{"formula": "amorphous SiO2 with 4.1 OH per nm²", "case": "band of the skeletal bend at CH bonded to two C and Ru (mixed with the bend of CH bonded to two C and Ru; skeletal bend at Ru bonded to five C and two O; one mode per cell) at the reacting site before the step O-H* + O-Ru(EtCp)* → (O)2Ru* + EtCpH (earlier: Ru(EtCp)(dmpd) binds at O-H and loses dmpd as Hdmpd; dmpd = 2,4-dimethylpentadienyl), 1.5 nm² cell", "xc": "PBEsol", "remark": "not checked against measurements; one small patch, and a learned potential made the glass; rough, from few k-points", "integrated IR absorption intensity per cell, summed over both in-plane polarisations [km/mol]": 0.7}